First-principles data

SOGGA run on AgAu3Hf [Amm2] finished: volume = 17 Å³/atom
r2SCAN+rVV10 run on Hf2Co2Au [P4/mbm], (101) surface, 10.2 Å film (remark: doubtful: it includes the strain energy of another functional's geometry) finished: surface energy = 2.4 J/m2
DFT-PBEsol run on (001) Ni4Rh3 surface [I4/mmm], thickness t = 12.2 Å finished: work function = 5.3 eV
DFT-HSE06 run on Ag7Au2 [P-62m], zinc on the silver site (Zn_Ag) (11-fold site), 1 out of 21 finished: density of states within about 0.4 eV of the Fermi level = 0.216 states/eV per atom
DFT-HSE06 run on Mg2N3P [Cmc2_1], cobalt on the phosphorus site (Co_P), 12.5% Co-doped finished: lattice constant a = 9.724 Å, lattice constant b = 5.656 Å, lattice constant c = 4.729 Å, mean distance from the doped site to its 4 nearest neighbours = 1.742 Å, change in volume per atom = 0.860 %
DFT-HSE06 run on Al4Se3Si4Te [Pm] (remark: doubtful: it includes the strain energy of another functional's geometry) finished: energy of mixing from AlSiTe and AlSiSe in the R-3m structure = 4.165 meV/atom
AM05 run on CuMn2Sn2 [Pmma], aluminum on the tin site (Al_Sn) (6-fold site), 12.5% Al-doped finished: density of states within about 0.4 eV of the Fermi level = 0.702 states/eV per atom, spin polarisation near the Fermi level = -23.53 %, net spin moment of the cell = 20.66 μB, largest spin moment on one atom = 2.908 μB
r2SCAN+SOC run on Sc3Pt3CuGe2 [P-62m], (10-10) surface, 17.0 Å film (remark: doubtful: it includes the strain energy of another functional's geometry) finished: surface energy = 1.8 J/m2